compound & symmetry & case & functional & remark & result \\
\hline
AuPd3 & Cmmm & at 4.5 GPa & HSE & - & DOS near E$_{F}$ (about ±0.2 eV) 1.039 states/eV per atom; mean Fermi velocity ⟨v$_{F}$⟩ 3.445 10⁵ m/s \\
hexagonal Mo$_{4}$HfSiN$_{2}$ & P$\bar{6}$m2 & - & HSE & - & DOS near E$_{F}$ (about ±0.2 eV) 0.604 states/eV per atom \\
tetragonal WCo$_{3}$Al$_{2}$ & P4/mmm & - & HSE & - & DOS near E$_{F}$ (about ±0.2 eV) 0.134 states/eV per atom \\
tetragonal Sr$_{2}$Rh$_{2}$GeSi & P4mm & -3% biaxial strain parallel to (001), zero out-of-plane strain & DFT-LDA & - & DOS near E$_{F}$ (about ±0.2 eV) 0.510 states/eV per atom \\
orthorhombic Pd$_{5}$AuBi$_{4}$ & Immm & +0.75% shear, axes [010] and [001] & AM05 & - & DOS near E$_{F}$ (about ±0.2 eV) 0.458 states/eV per atom \\
orthorhombic PtSn$_{4}$ & Ccce & +0.75% shear, axes [010] and [001] & HSE & - & DOS near E$_{F}$ (about ±0.2 eV) 0.237 states/eV per atom; E$_{strain}$ 0.131 meV atom⁻¹; shear stress τ 0.221 GPa \\
rhombohedral VMoS$_{2}$Se$_{2}$ & R3m & - & rev-vdW-DF2 & - & DOS near E$_{F}$ (about ±0.2 eV) 0.287 states/eV per atom; DOS spin polarization near E$_{F}$ -44.51 %; largest local magnetic moment (spin contribution) 0.738 Bohr magnetons \\
La2PdZnSb2O2 & P-4m2 & - & WC & - & DOS near E$_{F}$ (about ±0.2 eV) 0.292 states/eV per atom \\
tetragonal MnPtNi$_{2}$ & P4/mmm & - & DFT-LDA & - & DOS near E$_{F}$ (about ±0.2 eV) 1.260 states/eV per atom; DOS spin polarization near E$_{F}$ 27.16 %; isotropic shear modulus μ (Hill approximation) 112.2 GPa; VRH-averaged elastic modulus E 291.8 GPa; elastic constant C$_{11}$ 346.0 GPa; elastic constant C$_{12}$ 203.5 GPa \\
Co2CuAl4 & R-3m & - & WC & - & DOS near E$_{F}$ (about ±0.2 eV) 0.343 states/eV per atom \\
tetragonal NbFeIr$_{2}$ & P4/mmm & - & r2SCAN+SOC & - & DOS near E$_{F}$ (about ±0.2 eV) 0.741 states/eV per atom; largest local magnetic moment (spin contribution) 2.465 Bohr magnetons; maximum absolute m$_{orb}$ over all atomic sites 0.064 Bohr magnetons \\
cubic Mn$_{2}$FeAs & F$\bar{4}$3m & - & BEEF-vdW & doubtful & DOS near E$_{F}$ (about ±0.2 eV) 0.746 states/eV per atom; mean Fermi velocity ⟨v$_{F}$⟩ 1.693 10⁵ m/s; DOS spin polarization near E$_{F}$ 97.72 %; largest local magnetic moment (spin contribution) 2.659 Bohr magnetons \\
monoclinic PdNb$_{2}$Se$_{6}$ & C2/m & - & HSE06+D3(BJ) & - & DOS near E$_{F}$ (about ±0.2 eV) 0.127 states/eV per atom \\
La6In2SnGe & F222 & - & GGA-PBEsol & - & DOS near E$_{F}$ (about ±0.2 eV) 0.835 states/eV per atom \\
TiRu2Al5 & Cm & - & GGA-PBEsol & - & DOS near E$_{F}$ (about ±0.2 eV) 0.611 states/eV per atom \\
cubic TaPt$_{7}$ & Fm$\bar{3}$m & - & DFT-LDA & - & DOS near E$_{F}$ (about ±0.2 eV) 0.928 states/eV per atom \\